Simulation summary

With r²SCAN, we obtain for the (001) surface plane of orthorhombic Ca2BN2F [Pnma, #62] (top layer Ca, then N) a γ_surf of 0.93 J/m².

With r²SCAN, we obtain for the (010) surface plane of monoclinic KDy(SO4)2·H2O [P21/c, #14] (top layer OH, then OH and O) a γ_surf of 0.33 J/m².

With r²SCAN, we obtain for the (001) surface plane of tetragonal intermetallic FeAl3 [P42/mnm, #136] (top layer Al, then FeAl) a γ_surf of 2.29 J/m².

Calculations on the (100) surface plane of cubic yttrium silicide Y4Si3 [I-43d, #220] (top layer half a plane of Si, then 2 Y) with r²SCAN yield a γ_surf of 1.41 J/m².

With r²SCAN+U, we obtain for the (101) surface plane of orthorhombic calcium chromium oxide CaCr2O4 [Pnma, #62] (top layer O, then O and Cr) a γ_surf of 2.01 J/m².

Calculations on the (001) surface plane of tetragonal hafnium tantalum nitride HfTaN [P4/nmm, #129] (top layer N, then Hf) with r²SCAN yield a γ_surf of 1.89 J/m².

Calculations on the (100) surface of SnSe5 [C2/m] (ending in 2 Se over SnSe) with r²SCAN+rVV10 yield a γ_surf of 0.16 J/m².

With r²SCAN, we obtain for the (110) surface plane of tetragonal potassium oxide KO3 [I4/mcm, #140] (top layer half a plane of K, then O) a γ_surf of 0.28 J/m².

Calculations on the (001) surface plane of monoclinic Ni3Mo2O8(TeO3) [C2/m, #12] (top layer 2 O, then O) with r²SCAN+U yield a γ_surf of 0.64 J/m².

Calculations on the (100) surface of Ca2V3O8 [C2/m] (ending in Ca over 4 O) with r²SCAN+U yield a γ_surf of 1.10 J/m².

Calculations on the (0001) surface plane of trigonal CsSb(PO4)2 [P-3, #147] (top layer half a plane of Cs, then O) with r²SCAN yield a γ_surf of 0.30 J/m².

With r²SCAN, we obtain for the (101) surface plane of α-Zr5Si4 (top layer 2 Si, then Zr) a γ_surf of 1.89 J/m².

With r²SCAN, we obtain for the (10-12) surface of Li2CeP2 [P-3m1] (ending in P over Li) a γ_surf of 0.66 J/m².

Calculations on the (10-10) surface plane of trigonal strontium niobium oxide Sr5Nb4O15 [P-3c1, #165] (top layer O, then Sr2NbO2) with r²SCAN yield a γ_surf of 1.10 J/m².

Calculations on the (101) surface plane of ThCr2Si2-type SrCo2Si2 [I4/mmm, #139] (top layer Si, then Co) with r²SCAN yield a γ_surf of 1.62 J/m².

Calculations on the (100) surface plane of orthorhombic titanium nickel phosphide TiNiP [Pnma, #62] (top layer Ti, then Ni) with r²SCAN yield a γ_surf of 2.31 J/m².

Calculations on the (10-10) surface of hexagonal BaVSe3 [P63/mmc] (ending in BaSe over 2 Se) with r²SCAN yield a γ_surf of 0.29 J/m².

With r²SCAN+rVV10, we obtain for the (110) surface plane of cubic yttrium manganese selenide Y2MnSe4 [Fd-3m, #227] (top layer half a plane of YSe2, then YMnSe2) a γ_surf of 0.95 J/m².

With r²SCAN, we obtain for the (001) surface plane of orthorhombic barium calcium tungsten nitride Ba2CaWN4 [Fddd, #70] (top layer Ba, then Ca) a γ_surf of 0.93 J/m².

With r²SCAN, we obtain for the (10-12) surface plane of trigonal LaPdSbO6 [P-31c, #163] (top layer 2 O, then 2 O and PdSb) a γ_surf of 1.16 J/m².

With r²SCAN, we obtain for the (100) surface plane of monoclinic Be2Ge2As3P [C2, #5] (top layer half a plane of As, then BeGe) a γ_surf of 1.06 J/m².

With r²SCAN+rVV10, we obtain for the (100) surface plane of tetragonal La2PS [P4/mmm, #123] (top layer half a plane of LaS, then LaP) a γ_surf of 1.21 J/m².

Calculations on the (103) surface plane of tetragonal intermetallic Hf2Cd [I4/mmm, #139] (top layer Hf2Cd, then Hf2Cd) with r²SCAN yield a γ_surf of 1.66 J/m².

With r²SCAN, we obtain for the (10-10) surface of BaAg2MgV2O8 [P-3] (ending in O (out of AgVO2) over AgVO (out of AgVO2) and O) a γ_surf of 0.77 J/m².

With r²SCAN, we obtain for the (001) surface plane of beta-KBH4 (top layer 2 H, then KB) a γ_surf of 0.14 J/m².

With r²SCAN, we obtain for the (110) surface plane of cubic intermetallic UCr2Al20 [Fd-3m, #227] (top layer half a plane of CrAl, then 2 Al) a γ_surf of 1.25 J/m².

With r²SCAN, we obtain for the (0001) surface plane of hexagonal intermetallic Sc2Fe3Al [P63/mmc, #194] (top layer half a plane of Al, then Sc) a γ_surf of 1.99 J/m².

With r²SCAN, we obtain for the (10-14) surface plane of rhombohedral GeP3 [R-3m, #166] (top layer 2 P, then P) a γ_surf of 0.35 J/m².

Calculations on the (011) surface plane of orthorhombic W4O10(PO4) [P212121, #19] (top layer 2 O, then 2 O and W2O2) with r²SCAN yield a γ_surf of 1.75 J/m².

With r²SCAN, we obtain for the (101) surface plane of orthorhombic intermetallic YZn3 [Pnma, #62] (top layer YZn, then Zn) a γ_surf of 1.42 J/m².

With r²SCAN, we obtain for the (001) surface plane of tetragonal intermetallic SrMgGa3 [I-4m2, #119] (top layer half a plane of Sr, then Ga) a γ_surf of 1.05 J/m².

Calculations on the (01-111) surface of Sb2Te2S [R-3m] (ending in Te over Sb) with r²SCAN+rVV10 yield a γ_surf of 0.30 J/m².